PBEsol ΔSCF on r2SCAN+rVV10 geometries gives a surface Ti atom (bonded to 5 N, and to N of the adsorbate; 0.1 Å below the adsorbate-free surface's top heavy atom; one of 2 alike) beside intact adsorbed SiMe2(NMe2)2 on bare TiN(100) surface (coverage 0.86 per nm²) (remark: its lab check passed, but had no case like this; its calibration, in a metal, may not carry over; the hole is probably overscreened in this small cell) a core-level Ti 2p3/2 binding energy (from the Fermi level, calibrated to one measured line) of 454.88 eV.

r2SCAN ΔSCF on r2SCAN+rVV10 geometries predicts that a surface Ti atom (bonded to 5 Si, and to O of the adsorbate; level with the adsorbate-free surface's top heavy atom) beside reacted O2 (split into 2 × O (on Si and Ti)) on clean C54-TiSi$_2$(001) (coverage 0.64 per nm²) (remark: its lab check passed, but had no case like this; the thin slab distorts; the surface is metastable, as it has a lower form; its calibration, in a metal, may not carry over; other products may be lower) has a core-level Ti 2p3/2 binding energy (from the Fermi level, calibrated to one measured line) of 454.34 eV.